Calculated properties

1. polar Pca2₁ phase of HfO2 with 6.25 cat.% La and 6.25 cat.% Nb, clamped to the polar phase's (001) plane at 0% biaxial strain, in its own lowest orientation, one quasi-random Hf28La2Nb2O64 cell: r2SCAN+rVV10 cell volume normalised by the number of cation sites 33.78 Å3, (σ_xx + σ_yy)/2 with z along the plane normal, tensile positive 0.0 GPa
2. zinc blende AlN co-doped with 8.33% Ga and 8.33% Gd on the cation sites, stress-free, one quasi-random Al40Ga4Gd4N48 cell: r2SCAN+rVV10 (remark: not checked against measurements) lattice parameter a 4.453 angstrom
3. TiCpCl3 adsorbed on Si-terminated C54-TiSi2(111) precovered with 17.6 Ti per nm², 1.36 nm² cell: RPBE//rev-vdW-DF2 (remark: the same calculation in rev-vdW-DF2 missed its lab check on clean surfaces; the program warned about an electronic state; an adsorbed state may be short-lived; it may split as it lands; it binds differently on the clean surface) adsorption energy relative to that on the clean surface (positive = destabilized) -3.01 eV
4. platinum dialuminide (space group Fm-3m, #225), lithium diffusing by the vacancy mechanism, on Al's site, paired with a vacancy of Al, rich limits set by the pure elements or spontaneous vacancies, ignoring other compounds: r2SCAN meta-GGA (remark: this method missed its lab check; diffusion in real samples may be far faster) Pt-rich activation energy for diffusion via equilibrium vacancies 2.00 eV, Al-rich activation energy for diffusion via equilibrium vacancies 3.45 eV
5. hydroxylated α-Al2O3(0001) surface with 15.3 bridging OH groups per nm², C atom (in a molecule with no bond to the surface; bonded to 3 H and C; one of 3 alike) of intact adsorbed (3-aminopropyl)triethoxysilane, coverage 0.73 per nm²: r2SCAN ΔSCF on r2SCAN+rVV10 geometries (remark: not checked against measurements) core-level C 1s binding-energy shift (relative to C bonded to 3 H and C in gaseous APTES) -0.26 eV, initial-state part of the C 1s shift (relative to C bonded to 3 H and C in gaseous APTES) 0.55 eV, final-state (screening) part of the C 1s shift (relative to C bonded to 3 H and C in gaseous APTES) -0.81 eV
6. amorphous In-Ga-Zn oxide (In:Ga:Zn = 1:4:1), O atom (bonded to 1 In and 2 Ga; 2.85 Å from the defect) at an O vacancy (charge +2; the missing O was bonded to 1 In, 1 Ga and 1 Zn; nearest metals Zn at 2.2 Å, In at 2.4 Å, Ga at 2.7 Å, Ga at 3.2 Å and Ga at 3.8 Å): r2SCAN meta-GGA (remark: not checked against measurements; a learned potential made the glass; without the cell's charged background, about 0.2 eV higher per unit of positive charge; with the core hole its sign may differ) ΔE_B(O 1s, initial state) with respect to the pristine-film O average 0.61 eV, initial-state chemical shift of the O 1s XPS binding energy from the same atom's defect-free value 0.42 eV
7. O interstitial near the amorphous HfO2/amorphous In2O3 interface, 1.7 Å into the amorphous HfO2 from interface 2, bonded to 2 In + 1 O at charge +2, bonded to 2 Hf + 1 In at charge -2, Fermi level at the VBM of amorphous In2O3, against O2 molecules: HSE06 hybrid DFT (remark: one site in one model; not converged with the cell's size; not checked against measurements) formation energy of the 0 charge state 0.93 eV
8. polar Pca2₁ phase of ZrO2 with 6.25 cat.% Nd and compensating vacancies on 1.56% of O sites, (111) film at -2% biaxial strain, one quasi-random Zr30Nd2O63 cell, single domain, axis 1 the long one and 3 along the polarization as counted from fluorite: r2SCAN meta-GGA (remark: not checked against measurements) elastic constant C44 77 GPa, elastic constant C55 69 GPa, elastic constant C66 103 GPa
9. SiH2CH3 adsorbed on Si-terminated Mo3Si(110) precovered with 3.7 N(CH3)2 per nm², 1.35 nm² cell: RPBE//rev-vdW-DF2 (remark: the same calculation in rev-vdW-DF2 missed its lab check on clean surfaces; the layer rearranges into a higher form than its reference, and a lower one may exist; the search may have missed a lower arrangement of the layer) formation energy E_f with respect to gaseous CH4, SiH4 and H2 -0.09 eV, adsorption energy relative to that on the clean surface (positive = destabilized) 0.31 eV
10. a 5-atom Ni cluster on Si(111), with one CH3 on each top Si atom: r2SCAN+rVV10 (remark: this method missed its lab check; reactions weren't searched for, so a lower one may exist) energy of the configuration with broken surface bonds relative to the lowest-energy intact one 0.21 eV
11. boron nitride (space group F-43m, #216), complex formed by nitrogen-site carbon and the hydrogen interstitial, charge -1, spin 1/2, about Cs symmetry, nucleus: N with 4 B at 1.54 to 1.58 Å, 3.65 Å from the atom with the most spin: r2SCAN on HSE06 geometries (remark: this charge is never the stable one) ¹⁴N nuclear quadrupole coupling constant -0.43 MHz, Voronoi atomic spin population ρ 0.016 electrons
12. O vacancy with 2 N in place of 2 O beside it near the interface of monoclinic HfO2(001) on amorphous SiO2, 0.2 Å into the monoclinic HfO2 from interface 1: TASK (remark: one site in one model; shallow levels aren't counted; involves a charge at which two N have bonded as N2 or its anion; the defect moves or rebonds away from this site; includes a wider rearrangement of the stack; its depth differs with its charge) most stable charge state for E_F at the valence band maximum of monoclinic HfO2 6 e, stable q for E_F = CBM of monoclinic HfO2 -2 e
13. Nb diffusion in the fcc Rh matrix, away from grain boundaries: DFT (PBEsol) (remark: the same calculation in r2SCAN missed its lab check) E_m of the Nb–vacancy complex on Rh sites 2.09 eV
14. monoclinic hafnium oxide (space group P2_1/c, #14), complex formed by hafnium-site titanium and the nitrogen interstitial, net spin 1 μB at charge 0 and 0 μB at charge -1: r2SCAN + one-dimensional multiphonon theory with HSE06 coupling (remark: one charge is never the lowest (negative U); depends on where the coupling is taken; such values missed their lab check badly, and real capture can be far faster) direct multiphonon electron capture cross-section at room temperature, charge state 0 9.3e-20 cm²
15. rutile (titanium dioxide), titanium-site technetium, net spin 3 μB at charge 0 and 2 μB at charge -1: HSE06 hybrid DFT (remark: depends on the cell's size) (0/−) CTL above the VBM 2.95 eV, (0/−) CTL below the CBM 0.47 eV
16. aqueous cleavage of the Si-O bond of Si(OH)3-OGe(OH)3 (a cluster model of SiGe's oxide) by HF with H3PO4, 3 further explicit waters, etchant at 1 mol/L, its parts already together, associative path: r2SCAN-D4/SMD//B3LYP-D4 (remark: this method missed its lab check) G_rel of the product complex (25 °C, reference: infinitely separated reactants) -17.6 kJ/mol